[Fe(H₂PO₂)(H₂O)₅]2+ in water, octahedral, sextet, ligand bound by 1 O; ligand, in any protonation state: hypophosphite by B3LYP-D4/C-PCM with no outer waters => Fe-O(ligand) coordination bond length 1.883 Å, minimum Fe–O(H2O) bond distance 2.053 Å, longest Fe–water bond distance 2.095 Å